- Si(001)-(2×1) surface terminated with hydrogen except at the reaction site, band of the antisymmetric Si-H stretch of SiH3 bonded to C (mixed with the antisymmetric Si-H stretch of SiH3 bonded to Si; one mode per cell) at the reacting site after the step Si2H6(g) → SiH3* + SiH3* (at the two atoms of one dimer (bare Si and bare C)), 2.4 nm² cell: DFT-PBEsol (remark: the product may have lower forms) harmonic wavenumber 2150 cm-1
- dried amorphous SiO2 surface exposing strained silicon atoms and bearing 1.4 free OH groups per square nanometer, band of the symmetric Si-C stretch of CH3 bonded to Si (mixed with the motion of the slab's own bonds; symmetric Si-O stretch of O bonded to two Si; one mode per cell) at the reacting site after the step O-H* + SiMe3(NMe2) → O-SiMe3* + HNMe2, 1.5 nm² cell: rev-vdW-DF2 (remark: such values missed their lab check in r2SCAN+rVV10; one small patch, and a learned potential made the glass; the product may have lower forms; less sure, as it couples to atoms that were held) harmonic wavenumber 564 cm-1
- bare Ir(111) surface, gain peak (mostly the C-O stretch of CO bonded to three Ir) in the infrared difference spectrum (after less before, reacting groups only, field normal to the surface, 20 cm-1 line width) of the step CoCp(CO)2 → Co(C5H5)(CO)* + CO*, 1.0 nm² cell: r2SCAN+rVV10 (remark: such values missed their lab check in r2SCAN+rVV10; the product may have lower forms) harmonic wavenumber 1726 cm-1
- bixbyite In2O3 (space group Ia-3), Mo on In's site next to interstitial O, charge +1, C1 symmetry, local vibrational mode: the 3rd highest of 6, mostly of atoms other than the defect's O: PBEsol at r2SCAN's lattice (remark: its lab check passed, but had no case like this) harmonic wavenumber 658 cm-1
- β-Si3N4(0001) (NH2: 6.0 nm⁻², NH: 6.0 nm⁻²), loss peak (mostly the C-H stretch of CH3 bonded to N) in the infrared difference spectrum (after less before, reacting groups only, field normal to the surface, 20 cm-1 line width) of the step N-Hf(NH2)(NMe2)2* + NH3 → N-Hf(NH2)2(NMe2)* + HNMe2 (earlier: Hf(NMe2)4 binds at N-H and loses NMe2 as HNMe2, then NH3 replaces the grafted group's NMe2 with NH2, releasing HNMe2), 1.5 nm² cell: r2SCAN+rVV10 (remark: such values missed their lab check in r2SCAN+rVV10; the product may have lower forms) harmonic wavenumber 3081 cm-1
- bare Mo(110) surface, band of the umbrella of CH3 bonded to Mo and Si (mixed with the antisymmetric deformation of CH3 bonded to Mo and Si; 3 modes per cell) at the reacting site before the step Cl* + SiMe3* → SiMe3Cl (earlier: SiMe3Cl dissociates at its bond to Cl), 1.1 nm² cell: rev-vdW-DF2 (remark: such values missed their lab check in r2SCAN+rVV10) harmonic wavenumber (intensity-weighted mean) 1298 cm-1
- Ge, (C_Ge + Bi_Ge) complex, at the measured lattice, charge +1, C3v symmetry, local vibrational mode: the 2nd highest of 2: DFT-r2SCAN (remark: less sure, as it changed much with one k-point) harmonic wavenumber 466 cm-1, harmonic wavenumber (¹³C in place of ¹²C at the defect's C) 448 cm-1
- hydroxylated monoclinic HfO2(-111) with terminal and bridging OH densities of 2.3 and 2.3 nm⁻² respectively, band of the Hf-O stretch of O bonded to two Hf and Ru (mixed with the skeletal bend at Hf bonded to six O; one mode per cell) at the reacting site after the step O-H* + Ru(EtCp)(dmpd) → O-Ru(EtCp)* + Hdmpd (dmpd = 2,4-dimethylpentadienyl), 1.3 nm² cell: r2SCAN+rVV10 (remark: such values missed their lab check in r2SCAN+rVV10; the product may have lower forms; less sure, as it couples to atoms that were held) harmonic wavenumber 655 cm-1
- (0001)-oriented SiC (4H polytype) with one OH bonded to each uppermost silicon atom, band of the Mo-O stretch of O bonded to Mo (mixed with the bend of OH bonded to Si; one mode per cell) at the reacting site after the step O-H* + MoO2Cl2 → O-MoO2Cl* + HCl, 1.0 nm² cell: rev-vdW-DF2 (remark: an idealized termination; the product may have lower forms) harmonic wavenumber 944 cm-1
- Si0.5Ge0.5(100) with OH at each dimer's Si site and H at its Ge site, arranged on alternate sides of the dimer row, band of the Si-O stretch of OH bonded to Si (mixed with the bend of OH bonded to Si; motion of the slab's own bonds; the higher in wavenumber of 2 such; 3 modes per cell) at the reacting site before the step O-H* + HfCl4 → O-HfCl3* + HCl, 1.2 nm² cell: r2SCAN+rVV10 (remark: one random arrangement of the alloy) harmonic wavenumber (intensity-weighted mean) 882 cm-1, harmonic wavenumber with D in place of H 746 cm-1
- amorphous InGaZnO4 surface carrying 6.9 × 10¹⁴ OH/cm², band of the antisymmetric deformation of CH3 bonded to C (4 modes per cell) at the reacting site before the step O-AlMe(OiPr)* + H2O → O-Al(OH)(OiPr)* + CH4 (earlier: AlMe2(OiPr) monomer binds at O-H and loses Me as CH4), 1.2 nm² cell: DFT-PBEsol (remark: such values missed their lab check in r2SCAN+rVV10; one small patch, and a learned potential made the glass) harmonic wavenumber (intensity-weighted mean) 1421 cm-1
- zinc-blende GaAs (space group F-43m), O on As's site next to O on As's site, charge +2, C2v symmetry, local vibrational mode: the 3rd highest of 6, shared by the defect's O and O: HSE06 at r2SCAN's lattice harmonic wavenumber (64-site cell, one k-point) 408 cm-1
- MgO, (H_i + Ti_Mg) complex, charge 0, C3v symmetry, local vibrational mode: the highest of 2, mainly a stretch of Ti-H: RPBE at r2SCAN's lattice harmonic wavenumber 2028 cm-1
- surface-hydroxylated α-Al2O3(0001) with bridge-bonded OH at an areal density of 15.3 nm⁻², band of the torsion of CH3 bonded to Si (mixed with the skeletal bend at OH bonded to two Al; skeletal bend at Al bonded to six O; 4 modes per cell) at the reacting site before the step O-SiMe3* + Al2Me6 → O-Al2Me5* + SiMe4 (earlier: SiMe3(NMe2) binds at O-H and loses NMe2 as HNMe2), 1.4 nm² cell: DFT-PBEsol (remark: such values missed their lab check in r2SCAN+rVV10; less sure, as it couples to atoms that were held) harmonic wavenumber (intensity-weighted mean) 328 cm-1
- GaN, (Si_Ga + Mn_Ga) complex, charge +1, Cs symmetry, local vibrational mode: the 2nd highest of 8: HSE06 at r2SCAN's lattice (remark: may lie within the host's longitudinal optical band) harmonic wavenumber 788 cm-1
- InP, (H_i + Mg_In) complex, charge 0, C3v symmetry, local vibrational mode: the 7th highest of 8, in a phonon gap: DFT-r2SCAN (remark: its lab check passed, but had no case like this; the cell may be too small) harmonic wavenumber 232 cm-1, harmonic wavenumber (²⁶Mg in place of ²⁴Mg at the defect's Mg) 231 cm-1
- La2O3(0001) (hexagonal, hydroxylated, 10.0 OH/nm²), band of the bend of OH bonded to Hf and two La (the 4th highest in wavenumber of 4 such; one mode per cell) at the reacting site after the step O-HfCl3* + H2O → O-HfCl2(OH)* + HCl (earlier: HfCl4 binds at O-H and loses Cl as HCl), 1.2 nm² cell: rev-vdW-DF2 (remark: such values missed their lab check in r2SCAN+rVV10; one of several forms of this termination; the product may have lower forms; less sure, as it couples to atoms that were held) harmonic wavenumber 562 cm-1
- bare Rh(111) surface, band of the Si-H stretch of SiH bonded to three Rh (one mode per cell) at the reacting site after the step SiH2Cl* → SiH2* + Cl* (earlier: SiH2Cl2 dissociates at its bond to Cl), 1.0 nm² cell: DFT-PBEsol (remark: such values missed their lab check in r2SCAN+rVV10; the product may have lower forms) harmonic wavenumber 2092 cm-1
- β-Ga2O3(010) with no adsorbed species, band of the symmetric C-H stretch of CH3 bonded to Si (3 modes per cell) at the reacting site after the step SiMe3(NMe2) → SiMe3* + NMe2*, 1.4 nm² cell: rev-vdW-DF2 (remark: such values missed their lab check in r2SCAN+rVV10; the product may have lower forms) harmonic wavenumber (intensity-weighted mean) 2897 cm-1
- HfZrO4 (space group Pc), (Si_Hf + F_O) complex, polar orthorhombic phase, Hf and Zr in alternate (001) planes, charge +1, at a 3-fold site of O, C1 symmetry, local vibrational mode: the 3rd highest of 3, mostly of atoms other than the defect's Si and F: HSE06 at r2SCAN's lattice (remark: its lab check passed, but had no case like this) harmonic wavenumber 857 cm-1
- AlN, (Li_Al + B_Al) complex, charge -2, C1 symmetry, local vibrational mode: the only one, mainly a stretch of N-B: PBEsol at r2SCAN's lattice (remark: may lie within the host's longitudinal optical band) harmonic wavenumber 904 cm-1
- cubic Sc2O3 (space group Ia-3), (H_i + V_O) complex, charge -1, C1 symmetry, local vibrational mode: the 2nd highest of 3: RPBE at r2SCAN's lattice harmonic wavenumber (80-site cell, one k-point) 1025 cm-1
- ZnTe, (P_Te + Al_Zn) complex, charge 0, C3v symmetry, local vibrational mode: the highest of 6 found about its light atoms, shared by the defect's Al and P: HSE06 at r2SCAN's lattice (remark: the defect has a further local mode, which wasn't calculated; further local modes may be missing) harmonic wavenumber (64-site cell, one k-point) 426 cm-1